First-principles data

formula  theory  remark  result
the gas-phase protolysis Ru(C2H5)Cp(CO)2 + CH3CH(CH3)OH → Ru(CH3CH(CH3)O)Cp(CO)2 + C2H6  PW6B95-D3(BJ)//ωB97X-D3(BJ)  the same calculation in ωB97M-V missed its lab check on activation energies  enthalpy of the singlet transition state relative to the separated reactants at 298 K 205.3 kJ mol⁻¹
gas-phase reaction Si(NHtBu)(NMe2)3 → Si(NH2)(NMe2)3 + Me2C=CH2  CCSD(T)//PBE0-D3(BJ)  not checked against measurements  one-step activation enthalpy at 298 K 295.2 kJ mol⁻¹
protolytic elimination of HCl from BCl3 + HCOOH to form BCl2OCHO in the gas phase  PW6B95-D3(BJ)//ωB97X-D3(BJ)  the same calculation in ωB97M-V missed its lab check on activation energies  enthalpy of the singlet transition state relative to the separated reactants at 298 K -4.7 kJ mol⁻¹
gas-phase reaction Se(NMe2)2 + NH3 → Se(NH2)(NMe2) + HNMe2  r²SCAN-D4//ωB97M-V  not checked against measurements; the barrier from the reactants' complex may be much higher  one-step activation enthalpy at 298 K relative to the separated reactants 116.6 kJ mol⁻¹
gas-phase reaction Hf(OMe)4 + H2O → Hf(OH)(OMe)3 + MeOH  ωB97M-V//PBE0-D3(BJ)  not checked against measurements; the saddle lies below the separated products; the reactants first form a complex; the barrier from the reactants' complex may be much higher  one-step activation enthalpy at 298 K relative to the separated reactants -9.0 kJ mol⁻¹; one-step Gibbs activation energy at 298 K and 1 bar with respect to the free reactants 33 kJ mol⁻¹; one-step Gibbs activation energy at 500 K and 1 bar with respect to the free reactants 60 kJ mol⁻¹; one-step Gibbs activation energy at 700 K and 1 bar with respect to the free reactants 86 kJ mol⁻¹
the gas-phase protolysis CoCp(CO)2 + CH3OH → Co(CH3O)(CO)2 + CpH  PBE0-D3(BJ)//ωB97X-D3(BJ)  the same calculation in ωB97M-V missed its lab check on activation energies; the saddle lies below the separated products  activation enthalpy at 298 K relative to the separated reactants on the triplet surface 105.0 kJ mol⁻¹
gas-phase reaction Si(NHiPr)(NMe2)3 → SiH(NMe2)3 + HN=CMe2  r²SCAN-D4//PBE0-D3(BJ)  not checked against measurements  one-step activation enthalpy at 298 K 283.5 kJ mol⁻¹
protolytic elimination of HCl from MoCl5 + N2H4 to form Mo(NH2NH)Cl4 in the gas phase  r²SCAN-D4//ωB97X-D3(BJ)  the same calculation in ωB97M-V missed its lab check on activation energies  ΔH‡(298 K) relative to separated reactants on the doublet surface -44.4 kJ mol⁻¹